Computed values

When the Al_{In} defect in cubic indium(III) oxide (charge +1, spin 1/2, on the In site with 6 O at a mean 2.19 Å, about C2 symmetry, nucleus: In with 6 O at 2.16 to 2.33 Å, 2.33 Å from the atom with the most spin, mean of 2 alike) is calculated with DD-PBE0 on HSE06 geometries, the CQ(¹¹⁵In) is 180 MHz and the Voronoi atomic spin population ρ is -0.004 electrons.